DFT results

N12 run on MgAg₂MnO₄ (space group P2/m, no. 10) finished: largest spin moment on one atom = 2.658 μB
DFT (PBEsol) run on AgCa2GaS4 (space group Pmn21) (remark: doubtful) finished: hole mass (harmonic mean over directions) = 3.756 m_e
DFT (r2SCAN) run on Ag₂In₂STe₃ (space group C2, no. 5) finished: mean electron effective mass = 0.08 electron masses
DFT (r2SCAN) run on Cs₃NbO₈ (space group I4̄2m, no. 121), in the Rb₃NbO₈ lattice (remark: doubtful) finished: hole mass (harmonic mean over directions) = 3.532 m_e
DFT (PBEsol) run on Co₂NiAl₃ (space group P3m1, no. 156) finished: net magnetic moment = 0.53 μB per atom
DFT (r2SCAN) run on V₃Re₄Si (space group Pmmm, no. 47), in the V₃Mn₄Si lattice finished: mean distance to the nearest neighbour = 2.578 Å, mean distance from the Re site to its first shell of neighbours = 2.653 Å
DFT (PBEsol) run on SrCu₂SbF₈ (space group P1̄, no. 2) finished: volume = 14.0 Å³ per atom
MN15-L run on ZrSi3C4 (space group Amm2) finished: mean electron effective mass = 0.43 electron masses
DFT (r2SCAN) run on Be₂ZnSSe₂ (space group Cmc2₁, no. 36) finished: hole mass (harmonic mean over directions) = 0.504 m_e
MACE-MPA-0 (machine-learned potential) run on NiPd2Fe (space group P4/mmm) finished: lowest optical phonon at the zone centre (negative if imaginary) = 123.9 cm⁻¹
hybrid DFT (HSE06) run on Pb₃Sb₂O₈ (space group C2/m, no. 12) (remark: doubtful: it includes the strain energy of another functional's geometry) finished: formation energy = -1.16 eV per atom
DFT (PBEsol) run on Al₅P₂Bi₃ (space group Imm2, no. 44) finished: volume = 26.6 Å³ per atom